Computed values

(101) surface of α-cristobalite SiO2 with 4.9 Q³ silanols/nm², band of the bend of OH bonded to Hf and Si (one mode per cell) at the reacting site before the step O-HfBr3* + H → O-HfBr2* + HBr (earlier: HfBr4 binds at O-H and loses Br as HBr), 1.6 nm² cell | r2SCAN+rVV10 (remark: such values missed their lab check in r2SCAN+rVV10) | vibrational frequency in the harmonic approximation 1150 cm^-1 | harmonic vibrational frequency upon H-to-D isotopic substitution 873 cm^-1